First-principles data

We ran r2SCAN50 on LiScRhP (lithium scandium rhodium phosphide) [F-43m, cubic] and found that its calculated minimum vertical band gap is 2.842 eV.

When CsKLi2ZrSe4 [P2, monoclinic] is calculated with DD-RSH-CAM, the calculated minimum vertical band gap is 4.375 eV.

When KTl2InBr4 [P2/m] (-1.6% biaxial strain in the (100) plane) is calculated with HSE06, the calculated minimum vertical band gap is 2.407 eV.

When Ba2AsTaO6 [Fm-3m, cubic] is calculated with HSE06, the calculated minimum vertical band gap is 3.320 eV.

When Hg2Zn4S5Se [R3m, rhombohedral] ((0001) plane strained biaxially by +2%) is calculated with CAM-B3LYP, the calculated minimum vertical band gap is 4.078 eV, the elastic strain energy is 6.939 meV per atom and the mean in-plane normal stress in the tension-positive convention is 2.413 GPa.

We ran HSE06 on ordered Cd0.2Hg0.6Zn0.2S [R3m, rhombohedral] and found that its calculated minimum vertical band gap is 0.919 eV.

We ran HSE06 on CaMg5As4 (calcium magnesium arsenide) [P-3m1, trigonal] and found that its calculated minimum vertical band gap is 1.987 eV.

We ran HSE03 on ordered MgSe0.5Te0.5 [I-42d, tetragonal] ((100) plane strained biaxially by +1.5%) and found that its calculated minimum vertical band gap is 2.999 eV.

When PbSiS2Se2 [C2, monoclinic] is calculated with HSE06, the calculated minimum vertical band gap is 1.479 eV.

We ran HISS+SOC on keutschite (AgCu2AsS4) and found that its calculated minimum vertical band gap is 1.714 eV.

We ran HSEsol on Pb3GeS3Se [Pmmm, orthorhombic] (fixed SnPb3S3Se cell) and found that its calculated minimum vertical band gap is 0.331 eV.

We ran HSE06 on BaYSe2F [P4/mmm, tetragonal] and found that its calculated minimum vertical band gap is 2.701 eV and its hole effective mass (harmonic mean over directions) is 0.440 m0.

We ran TPSS on Pb4CdSTe4 [R-3m] and found that its calculated minimum vertical band gap is 0.750 eV.

When Ag5H4F [R-3m, rhombohedral] (fixed Na5H4F cell) is calculated with HISS, the calculated minimum vertical band gap is 1.792 eV.

When BaSr5SSe3Te2 [Cm, monoclinic] is calculated with DD-RSH-CAM, the calculated minimum vertical band gap is 3.408 eV.

We ran HSE06 on LaVO4 [I41/a] and found that its calculated minimum vertical band gap is 4.806 eV.